Calculated properties

crystal  space group  system  functional  remark  result
Si(110) with a monolayer of H (one on each outermost Si atom)  -  etch step (*Si)(*SiH)2SiH + HF(g) → (*Si)(*SiH)SiHF + *SiH2 (HF breaking the Si-Si chain bond), 1.25 nm² supercell  HSE06-D3(BJ)//r2SCAN+rVV10 with a ωB97M-V cluster correction  r2SCAN+rVV10 missed its lab check on barriers  forward barrier from the adsorbed state 2.11 eV; E(TS) − E(separated reactants) 1.98 eV; energy barrier for the reverse reaction 2.29 eV
the aqueous cleavage of the In-N bond of InCl2(H2O)-NH2 (a cluster model of InN) by HBr  -  3 further explicit waters, etchant at 1 mol/L, its parts already together, a path on which the metal first binds the new group  B3LYP-D4/C-PCM  this method missed its lab check; the metal has fewer neighbors than in many solids, so may react far more easily than its film; the metal may hold too few waters; ωB97M-V's barriers on metals are below measured ones  ΔG at 25 °C from the lower to the upper of the two points defining the ωB97M-V barrier 52.6 kJ/mol
gaseous InMe(nPr)  -  name: methyl(propyl)indium  ωB97M-V//ωB97X-D3(BJ)  -  root-mean-square orbital radius r$_{rms}$ of the excess electron (relaxed anion) 2.3 Å
DMAS on bare Ir(111)  -  coverage 0.98 per nm², reacted: split into SiC2H6N (on Ir) and 3 × H (on Ir), 3 Si-H bonds opened  vdW-DF2  -  shortest Si(adsorbate)-Ir(surface) bond length 2.35 Å
low-density a-InGaZnO$_4$ (ρ = 4.75 g/cm³)  -  Ga atom (bonded to 4 O; 3.58 Å from the defect) at interstitial H (charge +1; as a hydroxyl; nearest metals In at 2.5 Å, In at 2.6 Å, In at 2.7 Å, Zn at 2.9 Å and Ga at 3.2 Å)  HSE06 on r2SCAN geometries  such values missed their lab check; a learned potential made the glass  ⁷¹Ga QCC (C_Q) -9.5 MHz
amorphous Al$_2$O$_3$ with 7.2 OH per 100 Å² of surface  -  MoCl5 adsorbed on a full inhibitor layer of ethanethiol (bound by EtSH + OH* → C2H5S* + H2O; 4.5 per nm²), 1.11 nm² surface unit cell  r2SCAN+rVV10  one patch of a glass that a learned potential made; the slab has a lower form  shortest distance from the molecule's Cl to the surface's H 2.24 Å; d$_{min}$(Mo_molecule–S_inhibitor) 2.63 Å; h(Mo) of the precursor above the uppermost heavy atom of the unperturbed layer 0.5 Å; sum of the Bader net atomic charges over the adsorbed molecule -0.34 e
O at the Σ7 (0001) twist grain boundary in hcp Ru  -  interstitial, 0.75 solute atoms per nm²  r2SCAN + Landauer transport  this method missed its lab check on pure metals' clean boundaries; the solute changed the boundary's structure; may not be converged  excess specific resistance relative to the clean boundary -0.024 fΩ m²; ASR (area-specific resistance) 0.603 fΩ m²; ⟨R⟩, average electron reflection probability 50.4 %; Landauer conductance per unit area 0.8359 ×10¹⁵ S/m²
amorphous mixed oxide of indium, gallium and zinc in the atomic proportions 5:1:6  -  In atom (neighbours O at 2.08, 2.13, 2.15, 2.15, 2.26 and 2.37 Å; nearest metal Zn at 3.03 Å; 3.13 Å from the defect) at interstitial H (charge 0; as H on metal; nearest metals Zn at 1.7 Å, In at 2.5 Å, Zn at 3.1 Å, In at 3.1 Å and In at 3.3 Å)  HSE06 on r2SCAN geometries  a learned potential made the glass; the structure isn't a minimum in HSE06; this method's Ga and In couplings were 30 to 70% too small in two measured radicals; the isotropic part lacks core polarization; this form is never the stable one in HSE06  isotropic part of the ¹¹⁵In hyperfine tensor -44.6 MHz; smallest-magnitude eigenvalue of the In-115 hyperfine matrix -43.6 MHz; intermediate-magnitude principal value of the ¹¹⁵In hyperfine tensor -44.0 MHz; largest-magnitude eigenvalue of the In-115 hyperfine matrix -46.3 MHz
ZrO$_2$ (polar orthorhombic Pca2₁) doped with In on 6.25% of the cation sublattice and charge-balanced by vacancies on 1.56% of O sites  -  (001) layer strained biaxially by 0%, random alloy modelled by a single Zr$_{30}$In$_2$O$_{63}$ SQS, no domain walls, long axis as 1 and polarization direction as 3, fluorite taken as the nonpolar reference  DFT-PBEsol  not checked against measurements  d33,f (clamped film, out-of-plane) -3.54 pm/V
zinc blende AlN with Be on 8.33% of the cation sites and O on 8.33% of the anion sites  -  stress-free, one quasi-random Al44Be4N44O4 cell  DFT-r2SCAN  not checked against measurements  relative energy (wurtzite phase = 0) 44.4 meV per formula unit
Al in place of N in the a-Al$_2$O$_3$ stack between TiN(001) electrodes, with an added 5.2 O/nm²  -  2.1 Å from the electrode's outer plane at interface 1, at a site bonded to 5 Ti, 8.6×10¹³ per cm²  DFT-PBEsol  one site in one model; the defect moves or rebonds away from this site; includes another atom's leaving its site  Bader charge on Al 2.53 e
Ru interstitial in a-SiBCN with 8% H  -  total charge +1, sample mean over the set of cells  DD-PBE0 on r2SCAN geometries  not checked against measurements; the glass is a bond-switching model; the guest binds to a flaw of the glass in some cells; charge or spin leaves the guest in some cells; an electronic state is unsure  energy barrier to migrate 10 Å from the most stable site 3.30 eV
wurtzite aluminum nitride  P6$_3$mc, #186  carbon incorporated on the nitrogen sublattice (CN), chemical potentials referenced to the elemental phases  DFT-HSE06  not checked against measurements  midgap formation energy 3.96 eV; ground-state defect charge for E$_F$ − E$_V$ = E$_g$/2 -1 e; formation energy at the VBM for charge state +4 3.84 eV; formation energy at the VBM for charge state +3 4.02 eV; formation energy at the VBM for charge state +1 4.41 eV; formation energy at the VBM for charge state 0 5.09 eV
a-Si$_3$N$_4$ with 4.3 NH$_2$/nm² and 4.3 NH/nm²  -  reaction [C11H19O2]* + MoCl5 → Cl* + [C11H19O2]MoCl4 at a full inhibitor layer of 2,2,6,6-tetramethyl-3,5-heptanedione (enol) (bound by Hthd + NH2* → C11H19O2* + NH3; 1.7 per nm²), 1.16 nm² surface unit cell  rev-vdW-DF2//r2SCAN+rVV10  not checked against measurements; a structure isn't fully relaxed; from a constrained structure, not a true saddle; its edge-sharing tetrahedra may be unusually reactive; its electronic state is in doubt; one patch of a glass that a learned potential made; the slab has a lower form  activation energy E$_a$ referenced to the adsorbed state 5.22 eV
intermediate in the gas-phase ligand-exchange reaction Ni(CH$_2$CHCH$_2$)$_2$ + SiH$_2$Cl$_2$ → Ni(CH$_2$CHCH$_2$)Cl + SiH$_2$ClCH$_2$CHCH$_2$  -  singlet, whose only reacting bonds are the old Ni-C and the new Ni-Cl and the new Si-C, off the path  r2SCAN-D4//ωB97X-D3(BJ)  not checked against measurements  enthalpy relative to the separated reactants at 298 K 33.1 kJ/mol
Mo(PF$_3$)$_6$(g) + 18 CH$_3$CH(CH$_3$)OH(g) → Mo(s) + 18 CH$_3$C(CH$_3$)O(g) + 6 PH$_3$(g) + 18 HF(g)  -  -  optB88-vdW//rev-vdW-DF2  this method missed its lab check, putting depositions too far uphill  electronic energy change of the reaction, ΔE 24.84 eV; ΔG at 200 °C with each gas at 1 bar 3.50 eV; ΔG at 300 °C with each gas at 1 bar -0.26 eV; ΔG at 400 °C with each gas at 1 bar -4.02 eV
α-cristobalite SiO$_2$(101) surface with 4.9 single silanol groups per nm²  -  C atom (in C2H6AlO; bonded to 3 H and C) of the adsorbed product of the step O-AlEt2* + H2O → O-AlEt(OH)* + C2H6 (earlier: AlEt3 monomer binds at O-H and loses Et as C2H6), coverage 0.61 × 10¹⁴ cm⁻²  PBEsol ΔSCF on r2SCAN+rVV10 geometries  its lab check passed, but had no case like this; the product may have lower forms  C 1s XPS peak position on a binding-energy scale zeroed at the adsorbate-free surface's vacuum level and calibrated with one measured line 289.81 eV
dissociative ionization of gaseous C$_4$F$_{10}$ by electron impact to give rearranged CF$_3$CFCF$_2$CF$_3$⁺, neutral F and 2 outgoing electrons  -  parent molecule: decafluorobutane  PBE0-D3(BJ)//ωB97X-D3(BJ)  -  thermochemical threshold E$_{th}$(0 K) 14.22 eV
gaseous Pt(PF3)4  -  name: tetrakis(trifluorophosphine)platinum  binary-encounter-Bethe (BEB) theory on Hartree-Fock orbitals with an ωB97M-V threshold  not checked against measurements; Hartree-Fock's electronic state may differ from DFT's  Maxwellian electron-impact ionization rate coefficient at T$_e$ = 2 eV 3.5e-16 m³/s; Maxwellian electron-impact ionization rate coefficient at T$_e$ = 3 eV 2.6e-15 m³/s; Maxwellian electron-impact ionization rate coefficient at T$_e$ = 5 eV 1.8e-14 m³/s; Maxwellian electron-impact ionization rate coefficient at T$_e$ = 10 eV 1.1e-13 m³/s
the reaction CH3N* → CH2N* + H* on W(110)  -  -  r2SCAN+rVV10//rev-vdW-DF2  not checked against measurements  reaction energy E$_{rxn}$, non-interacting separate adsorbates -0.30 eV
isolated slab with 4 metal-atom layers built from bulk ferroelectric Pca21 Hf$_{0.5}$Zr$_{0.5}$O$_2$ in the (100) orientation  -  P ∥ c, alternating Hf/Zr planes, unpassivated  HSE06 on r2SCAN+rVV10 geometries  not checked against measurements; it may have no barrier to the lower form; only metastable  surface energy σ (mean of both faces) 1.41 J m-2; E − E(bulk monoclinic P21/c) 626.9 meV per cation; vacuum-level shift on going from the negatively to the positively polarised face -0.04 eV
GaPd$_5$P  P4/mmm, #123  r2SCAN-relaxed structure  LAK + Boltzmann transport with a constant mean free path  not checked against measurements; the lattice has imaginary phonons at 295 K in one or more functionals  relative resistivity change in a transverse magnetic field (orbital effect, averaged over three axes, B times mean free path of 100 T nm) 0.86 %; relative resistivity change in a transverse magnetic field (orbital effect, averaged over three axes, B times mean free path of 1000 T nm) 35 %; longitudinal orbital magnetoresistance Δρ/ρ at Bℓ = 100 T nm, averaged over three axes 0.23 %; longitudinal orbital magnetoresistance Δρ/ρ at Bℓ = 1000 T nm, averaged over three axes 8.6 %
one H2S molecule on free-standing graphene with a six-atom hole (one ring) whose 6 rim atoms each carry one H  -  -  rev-vdW-DF2 on r2SCAN+rVV10 geometries  r2SCAN+rVV10 missed its lab check on the few such cases measured; partly strain, at r2SCAN+rVV10's lattice constant  permeation TS energy (gas-phase reference) 2.75 eV; permeation barrier height E(TS) − E(physisorbed) 3.03 eV
Ni replacing Si at a (110) twin boundary in NiSi (MnP-type)  -  solute coverage 1.47 atoms/nm²  RPBE  not checked against measurements  most-stable-site segregation energy, bulk NiSi same-site reference, negative when bound -0.93 eV